r2SCAN+rVV10 predicts that the (201) facet of ordered HgGeAs1.5P0.5 (space group C2) has an E_surf of 0.6 J/m².